Calculated properties

Task: estimate the PET-OMAD-S (machine-learned potential) result for MoRh5 in P-62m (remark: without LO-TO splitting).
Answer: highest optical phonon frequency at Γ 242 1/cm

Task: estimate the WC result for Na₂KCsTe₂ in P3̄m1, No. 164.
Answer: reciprocal of the direction-averaged inverse hole effective mass 0.619 m_0

Task: estimate the r²SCAN result for SnCaSr₂Te₂Se₂ in P2/m, No. 10 ([001], [010] shear strain component = +3.6%).
Answer: lowest optical-branch frequency at the BZ center (negative for an imaginary mode) -45.07 1/cm, mean high-frequency relative permittivity 6.899 and polarization-averaged long-wavelength refractive index 2.627

Task: estimate the HSE result for RuCrZrTa in P4mm, No. 99.
Answer: mean atomic volume 16.3 A^3/atom

Task: estimate the GGA-PBEsol result for Sr2Ag2CoO2S2 in I4/mmm.
Answer: lowest optical-branch frequency at the BZ center (negative for an imaginary mode) 33.11 1/cm

Q: What does r²SCAN give for ScHg₂CuSe₄ in I4̄, No. 82?
A: The formation energy is -0.70 eV per atom.

Q: What does r²SCAN give for PtNb₂ in I4/mcm, No. 140?
A: The lowest optical-branch frequency at the BZ center (negative for an imaginary mode) is 89.90 1/cm.

Q: What does GGA-PBEsol give for Au₂BaSiTe₃Se in P1, No. 1 (ε_[100] = +0.8%, uniaxial)?
A: The elastic strain energy is 0.148 meV atom⁻¹ and the stress along the uniaxial loading direction (positive for tension) is 0.203 GPa.

Q: What does r²SCAN give for InGaAsBi in P4̄m2, No. 115?
A: The DOS near EF (about ±0.2 eV) is 0.038 states/eV per atom.

Task: estimate the HSE06+BSE result for ordered Hf₀.₅Zr₀.₅O₂ in Cmmm, No. 65 (P = 9 GPa).
Answer: binding energy E_bind of the lowest momentum-direct exciton 0.424 eV and refractive index n at 589 nm with electron-hole interaction 2.209

Q: What does r²SCAN give for Zn2Ga2Sn2Sb5As in C2?
A: The lowest optical-branch frequency at the BZ center (negative for an imaginary mode) is 43.93 1/cm.

Task: estimate the AM05 result for BaCsBr₃ in Pnma, No. 62.
Answer: reciprocal of the direction-averaged inverse hole effective mass 1.697 m_0

Task: estimate the GGA-PBEsol result for LuScB2O6 in R-3 (-0.5% uniaxial strain along [0001]).
Answer: elastic strain energy 0.108 meV atom⁻¹ and stress along the uniaxial loading direction (positive for tension) -0.656 GPa

Task: estimate the GGA-PBEsol result for Al₄Co in R3̄m, No. 166.
Answer: magnetic moment 0.11 μB/atom

Task: estimate the HISS result for Zn₂CdS₂Se in C222, No. 21 (+1.5% equibiaxial strain in (001), other strain components zero).
Answer: theoretical band gap Eg 2.25 eV

Q: What does rev-vdW-DF2 give for GaPSiS in P3m1, No. 156?
A: The mean atomic volume is 21.2 A^3/atom.

Q: What does r²SCAN give for SnLi₂GeSe₃S in Cm, No. 8 (-0.8% biaxial strain parallel to (100))?
A: The lowest optical-branch frequency at the BZ center (negative for an imaginary mode) is 54.56 1/cm, the mean high-frequency relative permittivity is 7.323 and the polarization-averaged long-wavelength refractive index is 2.706.

Q: What does r²SCAN give for InBiLaS₄Cl in Cm, No. 8?
A: The ρ_calc is 5.394 g/cm3, the average distance from each atom to its closest neighbor is 2.659 Å, the lattice constant a is 12.48 Å, the b-axis length is 4.013 Å, the unit-cell parameter c is 8.438 Å and the angle between the a and c axes of the conventional cell is 114.2 °.

Q: What does optB88-vdW give for Al₃CoRh₂Ti₃ in P6̄2m, No. 189?
A: The magnetic moment is 0.05 μB/atom.

Task: estimate the LDA+U result for V₂MgO₂F₈ in C2/m, No. 12.
Answer: mean atomic volume 13.0 A^3/atom

Task: estimate the GGA-PBEsol result for ZnCu₂Br₄ in P4̄2m, No. 111.
Answer: theoretical band gap Eg 1.10 eV

Q: What does mBEEF give for CoMo₂Ti₃ in P4/mmm, No. 123?
A: The mean atomic volume is 14.7 A^3/atom.

Task: estimate the r²SCAN result for B4N2PAs in P3m1 (at 3 GPa) (remark: without LO-TO splitting).
Answer: highest optical phonon frequency at Γ 1009 1/cm

Experimentally, unstrained Pt (Fm-3m) has a plasma energy of 6.6 eV (300 K, infrared Drude fit).
Task: estimate the WC result for Pt in Fm-3m (+1% biaxial strain in the (110) plane, other dimensions held).
Answer: DOS near EF (about ±0.2 eV) 1.837 states/eV per atom, mean carrier speed at the Fermi energy 4.220 10⁵ m/s, isotropically averaged Drude plasma energy 8.619 eV, bulk resistivity × MFP, directional mean 3.515 10⁻¹⁶ Ω m², elastic strain energy 5.939 meV atom⁻¹ and mean biaxial stress (tension positive) 5.795 GPa